Simulation summary

r2SCAN ΔSCF on r2SCAN+rVV10 geometries run on hydroxylated monoclinic ZrO2(-111), with 4.5 bridging OH per nm², surface Zr atom (bonded to 6 O, and to Cl of the adsorbate; 1.6 Å below the adsorbate-free surface's top heavy atom; one of 2 alike) beside intact adsorbed Cl2, coverage 0.75 per nm² (remark: its lab check passed, but had no case like this; at best metastable, as a reacted form is lower; a bond of the surface opens; less sure for a transition metal in a compound) finished: Zr 3d5/2 relative binding energy (substrate line set to zero) = -0.23 eV, initial-state contribution to the Zr 3d5/2 core-level shift relative to the substrate peak = -0.31 eV, final-state contribution to the Zr 3d5/2 core-level shift relative to the substrate peak = 0.08 eV
r²SCAN run on amorphous indium gallium zinc oxide with an atomic ratio of In:Ga:Zn = 1:1:2, O atom (bonded to 2 In and 1 Zn; 3.42 Å from the defect) at an O vacancy holding one H (charge +1; as H on metal; the missing O was bonded to 2 In and 2 Zn; nearest metals Zn at 1.7 Å, In at 2.2 Å, In at 2.5 Å, Zn at 2.7 Å and Ga at 3.2 Å) (remark: not checked against measurements; a learned potential made the glass; without the cell's charged background, about 0.2 eV higher per unit of positive charge; with the core hole its sign may differ) finished: initial-state O 1s core-level binding energy shift relative to the O average in the defect-free film = -0.26 eV, ΔEB(O 1s, initial state) with respect to the same site in the defect-free cell = 0.01 eV